SrRhO6I [P312] by DFT-HSE06 => average volume per atom 13.9 Å³ per atom
CdCu2SSe3Si [Cm], -1.6% [100] uniaxial strain by PBE0 => theoretical smallest valence-to-conduction band gap at the same k-point 2.393 eV, strain energy 1.370 meV per atom, uniaxial stress (tension positive) -1.245 GPa